First-principles data

Calculations on electron carriers in BaZr(AsO4)2 [C2/m] with HSE06 with spin–orbit coupling yield a Seebeck coefficient at 600 K and a carrier concentration of 1e+18 cm⁻³ of -628 μV/K, a Seebeck coefficient at 600 K and a carrier concentration of 1e+19 cm⁻³ of -430 μV/K, a Seebeck coefficient at 600 K and a carrier concentration of 1e+20 cm⁻³ of -232 μV/K and a Seebeck coefficient at 600 K and a carrier concentration of 1e+21 cm⁻³ of -58 μV/K.
With r2SCAN with spin–orbit coupling, we obtain for electron carriers in Ag2CdSiSe4 [I-42m] (remark: The undoped crystal's own electrons and holes change the coefficient by 10 μV/K or more up to 10¹⁸ per cm³ at 900 K, and the second set's often at heavier doping and lower temperature too. Those values hang on the gap, and on giving electrons and holes the same relaxation time. r2SCAN usually makes a gap too narrow. HSE06 gives these bands a gap of 1.40 eV) a Seebeck coefficient at 600 K and a carrier concentration of 1e+18 cm⁻³ of -325 μV/K, a Seebeck coefficient at 600 K and a carrier concentration of 1e+19 cm⁻³ of -148 μV/K and a Seebeck coefficient at 600 K and a carrier concentration of 1e+20 cm⁻³ of -48 μV/K.
Calculations on hole-type charge carriers in Ho2Be2SiO7 [P-42_1m] with HSE (remark: The holes are so heavy that they may hop rather than move in bands, which the calculation assumes) yield a Seebeck coefficient at 600 K and a carrier concentration of 1e+18 cm⁻³ of 852 μV/K, a Seebeck coefficient at 600 K and a carrier concentration of 1e+19 cm⁻³ of 654 μV/K, a Seebeck coefficient at 600 K and a carrier concentration of 1e+20 cm⁻³ of 455 μV/K and a Seebeck coefficient at 600 K and a carrier concentration of 1e+21 cm⁻³ of 257 μV/K.
With HSE06 with spin–orbit coupling, we obtain for electron carriers in BaGaAsO [P6_3mc] a Seebeck coefficient at 600 K and a carrier concentration of 1e+18 cm⁻³ of -455 μV/K, a Seebeck coefficient at 600 K and a carrier concentration of 1e+19 cm⁻³ of -259 μV/K and a Seebeck coefficient at 600 K and a carrier concentration of 1e+20 cm⁻³ of -80 μV/K.
With r2SCAN with spin–orbit coupling, we obtain for hole-type charge carriers in 2H-MoSe2 (remark: The undoped crystal's own electrons and holes change the coefficient by 10 μV/K or more up to 10¹⁸ per cm³ at 900 K, and the second set's often at heavier doping and lower temperature too. Those values hang on the gap, and on giving electrons and holes the same relaxation time. r2SCAN usually makes a gap too narrow. HSE06 gives these bands a gap of 1.46 eV) a Seebeck coefficient at 600 K and a carrier concentration of 1e+18 cm⁻³ of 583 μV/K, a Seebeck coefficient at 600 K and a carrier concentration of 1e+19 cm⁻³ of 386 μV/K, a Seebeck coefficient at 600 K and a carrier concentration of 1e+20 cm⁻³ of 200 μV/K and a Seebeck coefficient at 600 K and a carrier concentration of 1e+21 cm⁻³ of 86 μV/K.
With r2SCAN with spin–orbit coupling, we obtain for electrons in K2ZnTe2 [Ibam] a Seebeck coefficient at 600 K and a carrier concentration of 1e+18 cm⁻³ of -586 μV/K, a Seebeck coefficient at 600 K and a carrier concentration of 1e+19 cm⁻³ of -388 μV/K, a Seebeck coefficient at 600 K and a carrier concentration of 1e+20 cm⁻³ of -199 μV/K and a Seebeck coefficient at 600 K and a carrier concentration of 1e+21 cm⁻³ of -78 μV/K.
With HSE06 with spin–orbit coupling, we obtain for electron carriers in C16H20FeN14S2 [P-1] (remark: The electrons are so heavy that they may hop rather than move in bands, which the calculation assumes) a Seebeck coefficient at 600 K and a carrier concentration of 1e+18 cm⁻³ of -748 μV/K, a Seebeck coefficient at 600 K and a carrier concentration of 1e+19 cm⁻³ of -549 μV/K, a Seebeck coefficient at 600 K and a carrier concentration of 1e+20 cm⁻³ of -350 μV/K and a Seebeck coefficient at 600 K and a carrier concentration of 1e+21 cm⁻³ of -146 μV/K.
With HSE, we obtain for holes in Ru2Ge3 [Pbcn] a Seebeck coefficient at 600 K and a carrier concentration of 1e+18 cm⁻³ of 412 μV/K, a Seebeck coefficient at 600 K and a carrier concentration of 1e+19 cm⁻³ of 222 μV/K and a Seebeck coefficient at 600 K and a carrier concentration of 1e+20 cm⁻³ of 80 μV/K.
Calculations on hole-type charge carriers in rock-salt AgF [Fm-3m] with HSE06 with spin–orbit coupling yield a Seebeck coefficient at 600 K and a carrier concentration of 1e+18 cm⁻³ of 891 μV/K, a Seebeck coefficient at 600 K and a carrier concentration of 1e+19 cm⁻³ of 692 μV/K, a Seebeck coefficient at 600 K and a carrier concentration of 1e+20 cm⁻³ of 494 μV/K and a Seebeck coefficient at 600 K and a carrier concentration of 1e+21 cm⁻³ of 295 μV/K.
Calculations on hole-type charge carriers in CaGa4O7 [C2/c] with HSE06 with spin–orbit coupling yield a Seebeck coefficient at 600 K and a carrier concentration of 1e+18 cm⁻³ of 720 μV/K, a Seebeck coefficient at 600 K and a carrier concentration of 1e+19 cm⁻³ of 521 μV/K, a Seebeck coefficient at 600 K and a carrier concentration of 1e+20 cm⁻³ of 322 μV/K and a Seebeck coefficient at 600 K and a carrier concentration of 1e+21 cm⁻³ of 111 μV/K.
Calculations on electron carriers in K2Na(NH2)3 [P4_2/m] with r2SCAN with spin–orbit coupling yield a Seebeck coefficient at 600 K and a carrier concentration of 1e+18 cm⁻³ of -492 μV/K, a Seebeck coefficient at 600 K and a carrier concentration of 1e+19 cm⁻³ of -296 μV/K and a Seebeck coefficient at 600 K and a carrier concentration of 1e+20 cm⁻³ of -125 μV/K.
With r2SCAN with spin–orbit coupling, we obtain for holes in Ba2LuSbO6 [Fm-3m] a Seebeck coefficient at 600 K and a carrier concentration of 1e+18 cm⁻³ of 860 μV/K, a Seebeck coefficient at 600 K and a carrier concentration of 1e+19 cm⁻³ of 662 μV/K, a Seebeck coefficient at 600 K and a carrier concentration of 1e+20 cm⁻³ of 464 μV/K and a Seebeck coefficient at 600 K and a carrier concentration of 1e+21 cm⁻³ of 266 μV/K.
Calculations on electron carriers in MoO3 [Pc] with r2SCAN with spin–orbit coupling yield a Seebeck coefficient at 600 K and a carrier concentration of 1e+18 cm⁻³ of -736 μV/K, a Seebeck coefficient at 600 K and a carrier concentration of 1e+19 cm⁻³ of -538 μV/K, a Seebeck coefficient at 600 K and a carrier concentration of 1e+20 cm⁻³ of -342 μV/K and a Seebeck coefficient at 600 K and a carrier concentration of 1e+21 cm⁻³ of -160 μV/K.
With r2SCAN with spin–orbit coupling, we obtain for electron carriers in La2ZnTi2O8 [P-4m2] a Seebeck coefficient at 600 K and a carrier concentration of 1e+18 cm⁻³ of -631 μV/K, a Seebeck coefficient at 600 K and a carrier concentration of 1e+19 cm⁻³ of -433 μV/K, a Seebeck coefficient at 600 K and a carrier concentration of 1e+20 cm⁻³ of -235 μV/K and a Seebeck coefficient at 600 K and a carrier concentration of 1e+21 cm⁻³ of -58 μV/K.
Calculations on holes in SrScO(AsO4) [C2/c] with r2SCAN with spin–orbit coupling yield a Seebeck coefficient at 600 K and a carrier concentration of 1e+18 cm⁻³ of 751 μV/K, a Seebeck coefficient at 600 K and a carrier concentration of 1e+19 cm⁻³ of 553 μV/K, a Seebeck coefficient at 600 K and a carrier concentration of 1e+20 cm⁻³ of 354 μV/K and a Seebeck coefficient at 600 K and a carrier concentration of 1e+21 cm⁻³ of 147 μV/K.
Calculations on holes in Ba2Ge [Pnma] with HSE06 with spin–orbit coupling yield a Seebeck coefficient at 600 K and a carrier concentration of 1e+18 cm⁻³ of 154 μV/K, a Seebeck coefficient at 600 K and a carrier concentration of 1e+19 cm⁻³ of 315 μV/K, a Seebeck coefficient at 600 K and a carrier concentration of 1e+20 cm⁻³ of 159 μV/K and a Seebeck coefficient at 600 K and a carrier concentration of 1e+21 cm⁻³ of 92 μV/K.